Simulation summary

Task: estimate the HSE06 hybrid DFT result for the point defect P(C) (site 2 of 2) in Zr8C3N2 (#12) (site fraction 1/6).
Answer: density of electronic states g(E) within roughly 0.4 eV on either side of the Fermi level 0.357 states/eV per atom

Task: estimate the HSE06 hybrid DFT result for WV3SeTe7 (#8).
Answer: density of electronic states g(E) within roughly 0.4 eV on either side of the Fermi level 0.170 states/eV per atom, spin polarization around the Fermi energy 18.53 % and largest atomic spin magnetic moment 1.471 Bohr magnetons

Task: estimate the r2SCAN meta-GGA result for Fe substituting for Nb in AlB2-type NbB2 (P6/mmm) (1 in 8).
Answer: density of electronic states g(E) within roughly 0.4 eV on either side of the Fermi level 0.326 states/eV per atom, spin polarization around the Fermi energy -7.92 %, net spin magnetic moment per cell 3.33 Bohr magnetons and largest atomic spin magnetic moment 3.066 Bohr magnetons

Task: estimate the BEEF-vdW result for the point defect Mg(Ti) in ZrTiMoCu (#216) (site fraction 1/8).
Answer: density of electronic states g(E) within roughly 0.4 eV on either side of the Fermi level 0.753 states/eV per atom

Task: estimate the DFT-LDA result for the point defect Pd(Ni) (site 2 of 4) in RhCo5Ni4 (#1) (site fraction 1/12).
Answer: density of electronic states g(E) within roughly 0.4 eV on either side of the Fermi level 1.323 states/eV per atom, spin polarization around the Fermi energy -47.09 %, net spin magnetic moment per cell 34.19 Bohr magnetons and largest atomic spin magnetic moment 1.689 Bohr magnetons

Q: What does r2SCAN meta-GGA give for Co4Ni2Zn2C (#123)?
A: The density of electronic states g(E) within roughly 0.4 eV on either side of the Fermi level is 0.594 states/eV per atom, the spin polarization around the Fermi energy is -50.94 % and the largest atomic spin magnetic moment is 1.829 Bohr magnetons.

Q: What does HSE06 hybrid DFT give for the point defect Sb(Ca) in Ca6TaO8 (#225) (8.33% Sb-doped)?
A: The density of electronic states g(E) within roughly 0.4 eV on either side of the Fermi level is 0.069 states/eV per atom.

Task: estimate the DFT-LDA result for the point defect Pd(Ni) in SrNi2Al9 (#191) (site fraction 1/12).
Answer: density of electronic states g(E) within roughly 0.4 eV on either side of the Fermi level 0.349 states/eV per atom

Task: estimate the LAK result for WPt6Ag (#123).
Answer: density of electronic states g(E) within roughly 0.4 eV on either side of the Fermi level 0.634 states/eV per atom

Q: What does DFT (PBEsol) give for the point defect O(N) (site 1 of 3) in Ta3V2N5 (#187) (site fraction 1/20)?
A: The density of electronic states g(E) within roughly 0.4 eV on either side of the Fermi level is 0.130 states/eV per atom.

Task: estimate the r2SCAN+D3(BJ) result for Pt2Se3Te (#11).
Answer: density of electronic states g(E) within roughly 0.4 eV on either side of the Fermi level 0.293 states/eV per atom

Task: estimate the r2SCAN meta-GGA result for the point defect Va(Au) (q = 0) (site 4 of 5) in PdAu12Ag3 (#123) (32-atom host supercell).
Answer: density of electronic states g(E) within roughly 0.4 eV on either side of the Fermi level 0.291 states/eV per atom

Task: estimate the LAK result for P substituting for O in Ca3Cu2O4Cl2 (I4/mmm) (25% P).
Answer: density of electronic states g(E) within roughly 0.4 eV on either side of the Fermi level 0.326 states/eV per atom

Q: What does BLYP give for Ca2PtZn3Ga4 (#115)?
A: The density of electronic states g(E) within roughly 0.4 eV on either side of the Fermi level is 0.443 states/eV per atom.

Q: What does r2SCAN meta-GGA give for HfZrV4 (#216)?
A: The density of electronic states g(E) within roughly 0.4 eV on either side of the Fermi level is 1.811 states/eV per atom.

Q: What does r2SCAN meta-GGA give for Ca substituting for Ba in BaPd2SnSb (P-1) (1 in 6)?
A: The density of electronic states g(E) within roughly 0.4 eV on either side of the Fermi level is 0.482 states/eV per atom.

Q: What does DFT-LDA give for the point defect Va(Nb) (q = 0) (site 2 of 3) in Nb10Si6C (#162) (34-atom host supercell)?
A: The density of electronic states g(E) within roughly 0.4 eV on either side of the Fermi level is 0.475 states/eV per atom.

Q: What does HSEsol give for Sc3Hf2ZrN6 (#12)?
A: The density of electronic states g(E) within roughly 0.4 eV on either side of the Fermi level is 0.207 states/eV per atom.

Task: estimate the HSE06 hybrid DFT result for the point defect Va(Cu) (q = 0) (site 1 of 2) in Cu6InGa (#187) (24-atom host supercell).
Answer: density of electronic states g(E) within roughly 0.4 eV on either side of the Fermi level 0.263 states/eV per atom

Q: What does HSE06 hybrid DFT give for Ca6Au5Cu (C2/m)?
A: The density of electronic states g(E) within roughly 0.4 eV on either side of the Fermi level is 0.578 states/eV per atom.

Task: estimate the HSE06 hybrid DFT result for Sb substituting for Fe in L12 FePd3 (Pm-3m) (11.1% Sb).
Answer: density of electronic states g(E) within roughly 0.4 eV on either side of the Fermi level 0.374 states/eV per atom, spin polarization around the Fermi energy -32.22 %, net spin magnetic moment per cell 36.1 Bohr magnetons and largest atomic spin magnetic moment 3.863 Bohr magnetons

Q: What does r2SCAN+rVV10 give for the point defect Os(Ru) in MgRu2Ge2 (#139) (site fraction 1/10)?
A: The density of electronic states g(E) within roughly 0.4 eV on either side of the Fermi level is 0.344 states/eV per atom.

Q: What does HSE06 hybrid DFT give for the point defect Va(Fe) (q = 0) in BaFeSi3 (#107) (25-atom host supercell)?
A: The density of electronic states g(E) within roughly 0.4 eV on either side of the Fermi level is 0.359 states/eV per atom.

Q: What does r2SCAN+D3(BJ) give for Sc2RhPd (Immm)?
A: The density of electronic states g(E) within roughly 0.4 eV on either side of the Fermi level is 0.561 states/eV per atom.

Q: What does HSE06 hybrid DFT give for the point defect Rh(Ti) (3-fold site) in TiO (titanium(II) oxide) (#189) (site fraction 1/18)?
A: The density of electronic states g(E) within roughly 0.4 eV on either side of the Fermi level is 0.165 states/eV per atom.

Task: estimate the HSE06 hybrid DFT result for a neutral Sr vacancy (next to 3 Ca and 9 Sr) in Sr3Ca5 (R-3m) (32-atom cell).
Answer: density of electronic states g(E) within roughly 0.4 eV on either side of the Fermi level 0.946 states/eV per atom

Task: estimate the DFT (PBEsol) result for the point defect Ga(Si) in YRh4Si2 (#136) (site fraction 1/8).
Answer: density of electronic states g(E) within roughly 0.4 eV on either side of the Fermi level 0.660 states/eV per atom

Q: What does mBEEF give for Mo2RuAl5 (#123)?
A: The density of electronic states g(E) within roughly 0.4 eV on either side of the Fermi level is 0.631 states/eV per atom.

Task: estimate the r2SCAN meta-GGA result for SrAuIn2Ge (#107).
Answer: density of electronic states g(E) within roughly 0.4 eV on either side of the Fermi level 0.262 states/eV per atom

Task: estimate the r2SCAN meta-GGA result for the point defect Cu(i) (q = 0) in SrNiCuSi (#187) (32-atom host supercell).
Answer: density of electronic states g(E) within roughly 0.4 eV on either side of the Fermi level 0.459 states/eV per atom

Task: estimate the HSE06 hybrid DFT result for ZrTiFe2 (#123) (remark: doubtful: the average over energy may be far from the value at the Fermi level itself, and can even change the other way).
Answer: density of electronic states g(E) within roughly 0.4 eV on either side of the Fermi level 0.174 states/eV per atom

Task: estimate the r2SCAN meta-GGA result for the point defect Co(Cu) in Cu2GaAl3 (#115) (site fraction 1/8).
Answer: density of electronic states g(E) within roughly 0.4 eV on either side of the Fermi level 0.327 states/eV per atom